DFT results

r²SCAN+rVV10 predicts that a surface O atom (bonded to 3 Hf; 1.0 Å below the surface's top heavy atom; one of 6 alike) of clean monoclinic HfO2(-111) surface has a shortest O-Hf bond distance of 2.05 angstrom and a longest O–Hf bond of 2.15 angstrom.
DFT (r2SCAN) gives an O atom (neighbours Ga at 1.86 Å (which has 5 O), Zn at 1.89 Å (3 O), Zn at 1.99 Å (4 O), Zn at 2.40 Å (4 O); 2.38 Å from the defect) at an O vacancy holding two H (charge +1; as two H on metals; the missing O was bonded to 2 Ga and 2 Zn; nearest metals Ga at 2.0 Å, Zn at 2.0 Å, Zn at 2.3 Å, Ga at 2.4 Å and Ga at 3.3 Å) in amorphous gallium zinc oxide with an atomic Ga:Zn ratio of 5:1 (remark: a learned potential made the glass; this form is never the stable one in HSE06) a ¹⁷O Fermi contact term of -35.0 MHz, a smallest-magnitude principal value of the ¹⁷O hyperfine tensor of -2.0 MHz, a ¹⁷O HFC tensor principal value of intermediate magnitude of -3.0 MHz and a principal ¹⁷O HFCC (largest in magnitude) of -100 MHz.
PBEsol ΔSCF on HSE06 geometries predicts that an O atom (bonded to 1 Si at 1.61 Å and 1 Hf at 1.98 Å with an angle of 124°; 3.6 Å from the defect's centre; 0.1 Å into the amorphous SiO2 from the interface) at an O vacancy (charge -2; 1.8 Å into the monoclinic HfO2 from the interface) in a stack of layer of (001)-oriented m-HfO2 with an amorphous SiO2 underlayer (remark: atoms' shifts narrowly missed their lab check; one small model of the interface) has a defect-induced shift in the O 1s binding energy of the same atom of -1.32 eV, an initial-state term of ΔE_B(O 1s) relative to the same atom in the defect-free model of -1.36 eV and a ΔE_B^final(O 1s), screening term only, vs. the same atom without the defect of 0.04 eV.
DFT (r2SCAN) gives an oxygen vacancy in a stack of (010)-oriented monoclinic HfO2 between two W(110) electrodes (in m-HfO2, 8.8 Å from the outermost atomic plane of the electrode at interface 2, coordinated by 3 Hf, 9.4×10¹³ cm⁻²) (remark: one site in one model; not checked against measurements) an E_f at the electrode's E_F (O2 molecule reference) of 6.80 eV, an E_scav(O), this site → interstitial in the electrode interior (negative = exothermic) of 7.09 eV and a segregation energy of this site's O to the nearer interface (negative = segregation favored) of 2.37 eV.
r²SCAN+rVV10//rev-vdW-DF2 gives adsorbed NH2 on Rh(111) with preadsorbed CH2CHCH2 at 3.0 per nm² (lateral cell area: 1.01 nm²) (remark: the same calculation in rev-vdW-DF2 missed its lab check on clean surfaces; the slab's lower magnetic state isn't used) an energy of formation from NH3(g) and H2(g) of -0.38 eV and an adsorption energy relative to that on the clean surface (positive = destabilized) of 0.20 eV.
r²SCAN on r²SCAN+rVV10 geometries predicts that a surface Ti atom (bonded to 8 Si, and to F of the adsorbate; 0.1 Å above the adsorbate-free surface's top heavy atom; one of 3 alike) beside reacted ClF3 (split into Cl (on Ti) and 3 × F (on Ti)) on clean (001)-oriented C54 TiSi2 surface (surface coverage 0.64 nm⁻²) (remark: the thin slab distorts; the surface is metastable, as it has a lower form; other products may be lower) has a Bader charge on Ti in the ground state of 1.51 e and a Bader charge on core-ionised Ti, counting the hole's positive charge of 1.11 e.
ωB97M-V//ωB97X-D3(BJ) gives CH2I → CHI + H (gas phase) (remark: not checked against measurements; a ground state's spin is unsure) a dissociation energy at 0 K of 4.42 eV.
r²SCAN+rVV10 gives wurtzite-type ZnO with magnesium substituted on 16.7% of the cation sites ((0001) film, equibiaxial strain 0%, one SQS realization, cell contents Zn40Mg8O48) a calculated density of 5.284 g/cm^3, an effective frequency of polar phonons polarised perpendicular to c of 423 cm-1 and an effective polar phonon frequency along c of 395 cm-1.
HSE06 on r²SCAN geometries gives an O atom (bonded to 3 In and 1 Zn; 3.45 Å from the defect) at an O vacancy (charge 0; the missing O was bonded to 2 In, 1 Ga and 1 Zn; nearest metals Ga at 1.3 Å, In at 2.0 Å, In at 2.4 Å, Zn at 2.5 Å and In at 3.5 Å) in non-crystalline In–Ga–Zn oxide with [In]:[Ga]:[Zn] = 4:1:1 (remark: such values missed their lab check; a learned potential made the glass) an electric quadrupole coupling constant C_Q of the O-17 nucleus of 1.70 MHz.
ωB97M-V//ωB97X-D3(BJ) predicts that the gas-phase dissociative electron attachment e⁻ + TiCl2(OtBu) → TiCl(OtBu)⁻ + Cl (remark: not checked against measurements) has a thermochemical threshold at 0 K of 3.73 eV.
PBEsol on HSE06 geometries predicts that a pair made of a Si vacancy defect and Cl on the C site in 4H-silicon carbide (4H polytype, charge +1, spin 1, on the hexagonal site of Si and the quasi-cubic site of C, about Cs symmetry, nucleus: Si with 4 C at 1.82 to 1.91 Å, 4.52 Å from the atom with the most spin) has a spin-up minus spin-down electron count in the atom's Voronoi cell of 0.019 electrons.
ωB97M-V//ωB97X-D3(BJ) gives the gas-phase dissociation CrO2HEt⁺ (rearranged) → CrO2H⁺ (rearranged) + C2H5 (remark: not checked against measurements; unsure, as CCSD(T) disagrees; the double hybrid and the other functionals disagree) a dissociation energy D_0 of 2.54 eV.
optB88-vdW//rev-vdW-DF2 gives Hf(CH2)(a) → Hf(a) + CH2(a) on the (100) face of HfN exposing both Hf and N (remark: this method puts whole depositions too far uphill; the program warned about an electronic state) a reaction energy E_rxn, non-interacting separate adsorbates of 1.44 eV.
ωB97X-D3(BJ) predicts that gaseous PhOMe (name: anisole) has a shortest C–H bond of 1.091 angstrom, a longest C–H bond length of 1.104 angstrom, a shortest C–O bond of 1.366 angstrom, a longest C–O bond length of 1.415 angstrom, a r_min(C–C bond) of 1.390 angstrom and a greatest internuclear distance between two C atoms bonded to each other of 1.403 angstrom.
PBE0-D3(BJ) predicts that the gas-phase reaction Ta(iBu)Cl4 → TaHCl4 + Me2C=CH2 (remark: not checked against measurements; the saddle lies below the separated products) has a ΔH‡ (298 K), one step of 84.6 kJ/mol and an entropy change from reactants to transition state at 298 K and 1 bar, one step of -18 J/(mol K).
ωB97M-V//ωB97X-D3(BJ) predicts that gaseous MoF5(NCO) (name: pentafluoro(isocyanato)molybdenum) (remark: not checked against measurements) has an IE_v of 12.29 eV, an adiabatic ionization potential of 11.12 eV and a VEA of 3.89 eV.
HSE06 on r²SCAN geometries gives an In atom (bonded to 6 O; 3.92 Å from the defect) at interstitial H (charge -1; as a hydroxyl; nearest metals Zn at 2.2 Å, Zn at 2.4 Å, Zn at 2.4 Å, Zn at 2.4 Å and Zn at 2.4 Å) in amorphous indium zinc oxide with an atomic In:Zn ratio of 1:3 (remark: such values missed their lab check, which had only other elements; a learned potential made the glass; it may ionize in a larger cell; metals trap two of the electrons, and in HSE06 such forms are almost never as stable as charge +1) a ¹¹⁵In quadrupolar coupling constant C_Q of 150 MHz.
r²SCAN with semicore states predicts that an O atom (bonded to 3 In and 1 Zn at 1.89 to 2.27 Å) in amorphous In-Ga-Zn oxide (In:Ga:Zn = 10:1:1) (defect-free, quenched sample 3) (remark: such values missed their lab check; a learned potential made the glass) has an electric quadrupole coupling constant C_Q of the O-17 nucleus of 1.15 MHz.
LAK on r²SCAN geometries predicts that a Ga atom (with a share of the trapped electrons; neighbours O at 1.86, 1.88 and 1.91 Å; nearest metal Ga at 2.43 Å; 3.22 Å from the defect) at an O vacancy holding one H (charge -1; as H on metal; the missing O was bonded to 3 Ga; nearest metals Ga at 1.9 Å, Ga at 2.0 Å, Ga at 2.6 Å, Ga at 3.2 Å and Ga at 3.4 Å) in amorphous In-Ga oxide (In:Ga = 1:5) (remark: such values missed their lab check; a learned potential made the glass; metals trap two of the electrons, and in HSE06 such forms are almost never as stable as charge +1; the sign means little, as η is near 1) has a C_Q (e²qQ/h) of ⁷¹Ga of -26.4 MHz and an EFG tensor asymmetry of 0.93.
ωB97M-V//ωB97X-D3(BJ) predicts that gaseous AlCl2(OH) (name: dichloro(hydroxo)aluminium) has a cation energy change on optimisation from the neutral molecule's geometry of -0.67 eV.
RPBE on rescaled r²SCAN geometries predicts that oxygen trapped by the silicon vacancy in rhodium silicide in Pnma (O adjacent to 2 Si and 1 Rh) (remark: not checked against measurements) has an interstitial O–vacancy binding energy without zero-point correction (positive = attractive) of 1.67 eV and an energy released when the vacancy captures an interstitial O atom (positive if exothermic, with r²SCAN zero-point correction) of 1.69 eV.
LC-ωPBE-D3(BJ)/SMD//B3LYP-D4 with no outer waters gives the aqueous conversion of [Hf(SO4)(OH)2(H2O)3] (distorted octahedral, singlet, ligand bound by 1 sulfuryl O) to [Hf(SO4)(OH)2(H2O)4] (dodecahedral, singlet, ligand bound by 2 sulfuryl O) (balanced by liquid water; ligand, in any protonation state: sulfate) (remark: not checked against measurements) a standard Gibbs energy change at 25 °C of 22.8 kJ/mol.
DFT (r2SCAN) gives substitutional Mn in α-germanium (energetically preferred configuration in each charge state) a P_min (q = 0), lowest principal value of the elastic dipole tensor P_ij (P > 0 for expansion) of -0.9 eV, a second-largest principal component of the elastic dipole tensor for charge state 0 (positive if the defect expands the lattice) of -0.9 eV and an elastic dipole tensor, max. principal value (q = 0, > 0 for expansion) of 5.3 eV.
DFT (r2SCAN) predicts that interstitial P in ruthenium in P63/mmc has a relaxation volume in a 216-site supercell of 19.0 Å³, a minimum interatomic distance between the defect atom and Ru of 2.14 angstrom and a Q_Bader(P), defect atom of 0.11 e.
RPBE predicts that Mn at the Σ9 (114)[1-10] symmetric tilt grain boundary in fcc Ir (one solute atom per 1.25 nm²) (remark: the same calculation in r2SCAN missed its lab check) has a segregation energy at the preferred site with respect to the substitutional position in bulk Ir (negative = exothermic) of -0.21 eV.
rev-vdW-DF2 gives Nb substituting for one Al atom in the top layer of Al/Sc-terminated Al3Sc(111) a Δz of Nb from the topmost clean-surface atoms (positive outward) of -0.12 angstrom, a Nb displacement from the ideal lattice site of 0.15 angstrom, a nearest-neighbor Nb–Al distance of 2.86 angstrom, a nearest-neighbor Nb–Sc distance of 2.88 angstrom, a Bader charge of the niobium atom of -0.35 e and a maximum displacement of the host atoms of 0.07 angstrom.
r²SCAN with half a core hole predicts that a random O atom in amorphous InGaZnO4 with a low mass density of 4.75 g cm⁻³ (pristine structure) (remark: such values missed their lab check; a learned potential made the glass) has an onset energy of oxygen K-shell absorption (0.25 Mb crossing, 1 eV spectral broadening, calibrated with the measured ZnO peak, average of the 4 atoms with bonds to 1 In and 2 Ga) of 532.40 eV, a ⟨E_onset⟩ of the O K edge (mean of 8 sites coordinated to 1 In + 1 Ga + 1 Zn, σ_abs = 0.25 Mb, broadening 1 eV, aligned to exp. ZnO peak) of 531.65 eV, an onset energy of oxygen K-shell absorption (0.25 Mb crossing, 1 eV spectral broadening, calibrated with the measured ZnO peak, average of the 3 atoms with bonds to 1 In and 2 Zn) of 531.56 eV, a site-averaged O K-edge XANES centroid (32 sites, range 528–548 eV, broadening 1 eV, aligned to the experimental ZnO peak) of 538.82 eV, an O K-edge absorption centroid (528–548 eV, 1 eV broadening, calibrated to the measured ZnO peak, minimum over 32 sites) of 538.20 eV and a max E_centroid across 32 sites for O K-edge XAS (528–548 eV, 1 eV broadening, calibrated on the measured ZnO peak) of 539.24 eV.
scalar-relativistic MP2 predicts that an isolated pair of neutral S and Zr atoms (lowest electronic state found, head-on collision, by centre-of-mass energy) (remark: not checked against measurements) has a r_min at 3000 eV of 0.3606 angstrom.
r²SCAN + harmonic transition-state theory predicts that B interstitial migration in ruthenium monosilicide in Pm-3m (p(B2H6) = p(H2) = 1 bar, assuming a dilute solution and no compound formation) (remark: not checked against measurements) has a log₁₀[Φ/(atoms m⁻¹ s⁻¹)] at 100 °C of -30.6, a log₁₀[Φ/(atoms m⁻¹ s⁻¹)] at 400 °C of -4.5 and a log₁₀[Φ/(atoms m⁻¹ s⁻¹)] at 800 °C of 7.7.
r²SCAN+rVV10 predicts that interstitial Ta in arsenic triselenide in C2/m has a Bader charge of the Ta atom in charge state -1 of 1.64 e.
HSE06 on r²SCAN geometries gives an O atom (bonded to 3 In and 1 Ga; 2.84 Å from the defect) at an O vacancy (charge +2; the missing O was bonded to 1 In, 1 Ga and 2 Zn; nearest metals Zn at 2.0 Å, Zn at 2.3 Å, In at 2.6 Å, Ga at 2.9 Å and Ga at 3.2 Å) in non-crystalline In–Ga–Zn oxide with [In]:[Ga]:[Zn] = 5:1:3 (remark: such values missed their lab check; a learned potential made the glass; includes a lasting rearrangement of the glass; the sign means little, as η is near 1) an electric quadrupole coupling constant C_Q of the O-17 nucleus of 2.64 MHz.
scalar-relativistic PBE0 predicts that a system of two uncharged Si atoms in free space (lowest electronic state found, classical scattering, repulsive part of the potential, vs. center-of-mass energy) (remark: not checked against measurements) has an elastic momentum-transfer cross section Q_m at 100 eV of 2.73 Å², an elastic momentum-transfer cross section Q_m at 300 eV of 1.46 Å², an elastic momentum-transfer cross section Q_m at 1000 eV of 0.676 Å² and an elastic momentum-transfer cross section Q_m at 3000 eV of 0.268 Å².